Task: estimate the r2SCAN+rVV10 result for Y2DyRb3Se6 (C2/m, monoclinic).
Answer: Dy–Se nearest-neighbor distance 2.88 Å, Y–Se nearest-neighbor distance 2.88 Å and Rb–Se nearest-neighbor distance 3.40 Å

Q: What does r2SCAN+rVV10 give for Bi2LiCsSe4 (Cmcm, orthorhombic)?
A: The Li–Se nearest-neighbor distance is 2.47 Å, the Bi–Se nearest-neighbor distance is 2.90 Å and the Cs–Se nearest-neighbor distance is 3.48 Å.

Task: estimate the r²SCAN result for ordered Ta0.75Nb0.25 (Fm-3m, cubic).
Answer: Ta–Nb nearest-neighbor distance 2.86 Å and distance between nearest tantalum atoms 2.86 Å

Task: estimate the r²SCAN result for CuNi14Ti (P4/mmm, tetragonal).
Answer: distance between nearest nickel atoms 2.45 Å, Ni–Cu nearest-neighbor distance 2.48 Å and Ti–Ni nearest-neighbor distance 2.48 Å

Task: estimate the r²SCAN result for Zr2Pd3Zn2 (C2/m).
Answer: distance between nearest zinc atoms 2.48 Å, Pd–Zn nearest-neighbor distance 2.54 Å and Zr–Pd nearest-neighbor distance 2.72 Å

Q: What does r²SCAN give for Zn12Ag5Y2 (R-3m, rhombohedral)?
A: The distance between nearest zinc atoms is 2.54 Å, the Ag–Zn nearest-neighbor distance is 2.61 Å, the distance between nearest silver atoms is 2.73 Å and the Y–Ag nearest-neighbor distance is 3.15 Å.

Task: estimate the r²SCAN result for OsCeSi (P4/nmm, tetragonal).
Answer: Os–Si nearest-neighbor distance 2.44 Å and Ce–Os nearest-neighbor distance 3.04 Å

Task: estimate the r2SCAN+U result for BaCuCm2O5 (P4/mbm).
Answer: Cu–O nearest-neighbor distance 1.94 Å, minimum Cm–O interatomic distance 2.30 Å and Ba–O nearest-neighbor distance 2.91 Å

Q: What does r²SCAN give for Li3Cr2PuSe6 (C2/m)?
A: The Cr–Se nearest-neighbor distance is 2.59 Å, the Li–Se nearest-neighbor distance is 2.60 Å and the Pu–Se nearest-neighbor distance is 2.85 Å.

Q: What does r²SCAN give for Hf2PbC (P63/mmc)?
A: The Hf–C nearest-neighbor distance is 2.28 Å and the Hf–Pb nearest-neighbor distance is 3.14 Å.

Q: What does r²SCAN give for aluminum (Al) (Pm-3n, cubic)?
A: The distance between nearest aluminum atoms is 2.54 Å.

Q: What does r²SCAN give for BiRh2Sr5 (I4/mcm, tetragonal)?
A: The distance between nearest rhodium atoms is 2.67 Å, the Sr–Rh nearest-neighbor distance is 3.13 Å and the Sr–Bi nearest-neighbor distance is 3.56 Å.

Q: What does r2SCAN+rVV10 give for C9H10N4O2 (P-1)?
A: The H–N nearest-neighbor distance is 1.02 Å, the C–H nearest-neighbor distance is 1.08 Å, the C–N nearest-neighbor distance is 1.16 Å, the O–N nearest-neighbor distance is 1.23 Å and the distance between nearest carbon atoms is 1.38 Å.

Q: What does r²SCAN give for In2ZnMgBa (I-4m2, tetragonal)?
A: The Mg–In nearest-neighbor distance is 2.86 Å, the Zn–In nearest-neighbor distance is 2.86 Å and the Ba–In nearest-neighbor distance is 3.69 Å.

Q: What does r2SCAN+rVV10 give for Fr6Te2Se (Immm, orthorhombic)?
A: The Fr–Se nearest-neighbor distance is 3.70 Å and the Fr–Te nearest-neighbor distance is 3.87 Å.

Q: What does r2SCAN+rVV10 give for TlK2RbCl4 (P2/m, monoclinic)?
A: The K–Cl nearest-neighbor distance is 3.11 Å, the Tl–Cl nearest-neighbor distance is 3.21 Å and the Rb–Cl nearest-neighbor distance is 3.23 Å.

Task: estimate the r²SCAN result for CaRuIrGe2 (I-4m2).
Answer: Ir–Ge nearest-neighbor distance 2.43 Å, Ru–Ge nearest-neighbor distance 2.43 Å and Ca–Ge nearest-neighbor distance 3.26 Å

Task: estimate the r²SCAN result for NiAuSn2 (Pmmn).
Answer: Ni–Sn nearest-neighbor distance 2.59 Å and Ni–Au nearest-neighbor distance 2.71 Å

Q: What does r2SCAN+rVV10 give for IrInCl6 (C2, monoclinic)?
A: The Ir–Cl nearest-neighbor distance is 2.35 Å and the In–Cl nearest-neighbor distance is 2.53 Å.

Task: estimate the r2SCAN+rVV10 result for Ba4AsSBr2 (P2/m, monoclinic).
Answer: Ba–S nearest-neighbor distance 3.17 Å, Ba–As nearest-neighbor distance 3.18 Å and Ba–Br nearest-neighbor distance 3.40 Å

Task: estimate the r2SCAN+rVV10 result for NbCsS6 (Cc, monoclinic).
Answer: distance between nearest sulfur atoms 2.05 Å, Nb–S nearest-neighbor distance 2.51 Å and Cs–S nearest-neighbor distance 3.49 Å

Q: What does r²SCAN give for Pt2LaBaAs2 (P-3m1, trigonal)?
A: The Pt–As nearest-neighbor distance is 2.51 Å, the La–Pt nearest-neighbor distance is 3.23 Å and the Ba–As nearest-neighbor distance is 3.46 Å.

Q: What does r²SCAN give for FeCrHf (Imma, orthorhombic)?
A: The distance between nearest chromium atoms is 2.48 Å, the distance between nearest iron atoms is 2.51 Å and the Hf–Fe nearest-neighbor distance is 2.93 Å.

Task: estimate the r²SCAN result for Ni9TaAs2 (P4/mmm, tetragonal).
Answer: Ni–As nearest-neighbor distance 2.51 Å, distance between nearest nickel atoms 2.53 Å and Ta–Ni nearest-neighbor distance 2.53 Å

Task: estimate the r2SCAN+rVV10 result for InLaFr2Br6 (Fm-3m, cubic).
Answer: La–Br nearest-neighbor distance 2.91 Å, In–Br nearest-neighbor distance 3.09 Å and Fr–Br nearest-neighbor distance 4.24 Å

Q: What does r2SCAN+rVV10 give for GeSbSe2I (C2/m, monoclinic)?
A: The Sb–Se nearest-neighbor distance is 2.65 Å, the Ge–Se nearest-neighbor distance is 2.76 Å and the Ge–I nearest-neighbor distance is 2.93 Å.

Task: estimate the r2SCAN+rVV10 result for tungsten diselenide (WSe2) (C2/m, monoclinic).
Answer: W–Se nearest-neighbor distance 2.51 Å

Task: estimate the r²SCAN result for RuCo2ScC (P4/mmm, tetragonal).
Answer: Co–C nearest-neighbor distance 1.92 Å, Ru–C nearest-neighbor distance 2.01 Å and Sc–Ru nearest-neighbor distance 2.71 Å

Q: What does r²SCAN give for NiPt2Sn4 (R-3m)?
A: The Ni–Pt nearest-neighbor distance is 2.58 Å, the Pt–Sn nearest-neighbor distance is 2.66 Å and the Ni–Sn nearest-neighbor distance is 2.71 Å.

Task: estimate the r2SCAN+rVV10 result for IrLaCl (P-3m1, trigonal).
Answer: distance between nearest iridium atoms 2.50 Å and La–Cl nearest-neighbor distance 3.00 Å

Q: What does r²SCAN give for RhNiCr2 (P4/mmm, tetragonal)?
A: The distance between nearest chromium atoms is 2.60 Å and the Ni–Rh nearest-neighbor distance is 2.60 Å.

Q: What does r²SCAN give for RhSi4P4 (P1, triclinic)?
A: The Si–P nearest-neighbor distance is 2.23 Å and the Rh–Si nearest-neighbor distance is 2.35 Å.